DFT results

We ran HSE06 on C$_{28}$H$_{24}$N$_2$O$_4$S$_2$ [P-1] and found that its calculated band gap is 3.45 eV.
We ran r2SCAN on SrCu2Sb2 [I4/mmm] and found that its Re ε$_r$ at 633 nm wavelength is 2.7 and its imaginary part of the dielectric function at 633 nm is 13.
When KAgCdSe2 [Cmme] is calculated with r²SCAN+rVV10, the 3p-projected electron count per K site in the occupied bands is 6.0, the K 3p-band center vs. VBM (occupied states) is -13.92 eV, the 4d-projected electron count per Ag site in the occupied bands is 9.8, the Ag 4d-band center vs. VBM (occupied states) is -3.64 eV, the 4d-projected electron count per Cd site in the occupied bands is 10 and the Cd 4d-band center vs. VBM (occupied states) is -8.26 eV.
When CsNbB2O6 [Pmn21] is calculated with r2SCAN, the Pugh's ratio B/G is 2.08, the longitudinal speed of sound is 4.92 km s⁻¹, the transverse sound velocity is 2.66 km s⁻¹, the Debye sound velocity v$_D$ is 2.97 km s⁻¹, the Debye temperature θ$_D$ is 361 K and the glass limit of κ$_{lat}$ is 0.95 W/(m·K).
When Sc5Mn2C7 [Cmmm] is calculated with r2SCAN, the closest C–C contact distance is 1.34 Å, the Mn–C nearest-neighbor distance is 1.96 Å and the Sc–C nearest-neighbor distance is 2.17 Å.
When the La-Ag-Zn compound LaAg$_2$Zn [Cmcm] is calculated with r2SCAN, the 3d-projected electron count per Zn site in the occupied bands is 10 and the occupied Zn 3d band centre relative to E$_F$ is -7.48 eV.
When the In-Ga-Al compound InGa$_2$Al$_2$ [C2/m] is calculated with r2SCAN, the Ga quadrupolar coupling constant C$_Q$ (absolute value) is 17.4 MHz, the position of the highest-frequency peak in the gallium NQR spectrum is 9.21 MHz, the aluminum electric field gradient (V$_{zz}$) is 0.56 ×10²¹ V/m², the asymmetry parameter η of the Al EFG tensor is 0.41, the Al quadrupolar coupling constant C$_Q$ (absolute value) is 2.00 MHz and the position of the highest-frequency peak in the aluminum NQR spectrum is 0.581 MHz.
We ran r²SCAN+U on CuMg$_{14}$MnO$_{16}$ (copper magnesium manganese oxide) [Pmmm] and found that its normalized volume derivative of the magnetic moment, (V/M)(dM/dV) is 0.20 and its inverse volume compressibility is 168 GPa.